DFT results

At the r²SCAN+U (on a learned potential's structures, which DFT didn't relax again where its forces were small, with any size correction from that potential's own relaxations) level, Cu3Mg16O19 (R-3) (remark: here with no correction for the supercell's size) shows an Em(V_O) along the lowest-barrier path of 2.65 eV.
At the r²SCAN+rVV10 level, rock-salt lithium iodide shows an electron DOS mass of 1.19 m₀, a hole DOS mass of 6.97 m₀, a minimum CB to CB+1 separation ΔE_min around the CBM of 0.90 eV, a lightest principal electron mass of 0.57 m₀, a maximum directional electron effective mass of 0.57 m₀ and a splitting between the spin-up and spin-down conduction band minima of 0.00 eV.
According to DFT-r2SCAN, LuBi2Cu3O3Se3 (Pmmn, No. 59) has an enthalpy of formation of -1.18 eV/atom.
At the DFT-r2SCAN level, VFePt2 (Pmmn) shows a density of 14.68 g/cm3, a formation energy ΔEcp relative to the most competing phases of -28 meV atom⁻¹, a crystal binding energy relative to isolated atoms of 5.72 eV/atom and a D(EF) of 0.45 per eV per atom.
According to r²SCAN+rVV10, Co3SbAs2 (Pnma) has a density of 8.74 g/cm3, a crystal binding energy relative to isolated atoms of 4.10 eV/atom and a D(EF) of 0.372 per eV per atom.
At the r²SCAN+rVV10 level, CsSc12As6Te9 (P-62m, No. 189) shows an area-weighted mean surface energy from the Wulff construction of 0.40 J/m², a percentage area of the main crystallographic form in the equilibrium habit of 64 %, a degree of flatness of the equilibrium particle shape of 3.23, an elongation of the Wulff shape of 1 and an E_form (5 nm NP) of -1.362 eV/atom.
At the DFT-HSE06 level, MgBe2(PO4)2 (R3, No. 146) shows a theoretical band gap Eg of 7.57 eV.
At the r²SCAN+rVV10 level, Sr16Ge3As2Te7 (P1, No. 1) shows a net spin moment of 0.00 μB/atom.
According to r²SCAN+rVV10, BaLu2Se4 (Pnma, No. 62) has a density of 6.94 g/cm3, a formation energy ΔEcp relative to the most competing phases of -68 meV atom⁻¹ and a crystal binding energy relative to isolated atoms of 5.42 eV/atom. Measurements on it find a density of 6.97 g/cm³ (CaFe2O4 type, X-ray).
At the r²SCAN+rVV10 level, the (211) surface of AcSCl (F-43m) shows a surface energy of 0.74 J/m².
According to DFT-r2SCAN, the Li3Ag2AuGa4Al2O12 (31-4) surface (C2/m, No. 12) has a surface energy of 1.27 J/m².
At the DFT-r2SCAN level, CuMo2O6 (P-1, No. 2) shows a volume per atom of 14.1 Å³/atom.